At the DFT (r2SCAN) level, RuIrGa3 (I4mm, No. 107) shows a ρ_calc of 11.96 g/cm3, an E_hull (compound itself excluded from the hull) of 96 meV/atom, a cohesive energy of 4.76 eV/atom and a DOS(EF) of 0.22 per eV per atom. According to r2SCAN+D4, the (100) surface of (C16H17ONSe)(C16H17O2N) (P1) has a surface energy of 0.10 J m⁻². According to DFT (r2SCAN), MgTiRuPt(110) (F-43m, No. 216) has a surface energy of 2.19 J m⁻². According to DFT (r2SCAN), Mg4Rh4Pt3Ge6 (Pm-3n, No. 223) has a ρ_calc of 9.52 g/cm3, an E_hull (compound itself excluded from the hull) of -31 meV/atom, a cohesive energy of 4.72 eV/atom and a DOS(EF) of 0.25 per eV per atom. According to DFT (r2SCAN), ZrCu4Ag (F-43m, No. 216) has a total magnetic moment per atom of 0.00 μB per atom. At the r2SCAN+rVV10 level, ordered MgSe0.5S0.5 (R-3m, No. 166) shows a formation energy of -1.57 eV/atom. According to DFT (r2SCAN), Ag2TlP2 (Cmcm, No. 63) has a volume per atom of 21.9 Å^3/atom. At the the study of doping limits (r2SCAN+rVV10, against HSE06's band edges) level, Cd3TeSe2 (P3m1, No. 156) shows a Fermi-level limit for hole doping, measured upward from the top of the valence band of -0.35 eV and a depth of the n-type pinning level below the bottom of the conduction band of -0.73 eV. According to G₀W₀@r2SCAN, Ga2ZrSe4 (P3m1, No. 156) (start: r²SCAN) has a minimum direct gap from r²SCAN-based G₀W₀ of 2.22 eV and a ΔEg (direct minus fundamental, G0W0 from r²SCAN) of 0.68 eV. According to RPBE, Ir2Sn3(0001) (P63/mmc, No. 194) (slab: large) has a RPBE-calculated oxygen adsorption energy ΔE_O* of 1.34 eV, a ΔE_ads(CO) at the RPBE level of -1.08 eV and a ΔE_O* − ΔE_CO* from RPBE of 2.42 eV. At the r2SCAN+rVV10 level, Sc3AsSe3 (Pm-3m, No. 221) shows a K0 of 83 GPa. According to DFT (r2SCAN), Hf2ZrSi2 (P4/mbm, No. 127) has a K0 of 144 GPa. According to DFT (r2SCAN), ordered ZrSe1.5S1.5 (P21/m, No. 11) has a total magnetic moment per atom of 0.00 μB per atom. At the DFT (r2SCAN) level, helium in an interstitial position in Sc2Hf5N8 (I4/mmm, No. 139) (remark: in a cell of 15 atoms) shows a He binding energy (one added atom) of -0.74 eV and an effective volume of one added helium atom of 1.6 Å^3. According to r2SCAN+rVV10, Pt2MoP7F24(11-20) (R3m, No. 160) has a surface energy of 0.11 J m⁻². At the r2SCAN+D4 level, SbSeCl (P3m1, No. 156) shows a ρ_calc of 4.61 g/cm3 and an E_hull (compound itself excluded from the hull) of 43 meV/atom.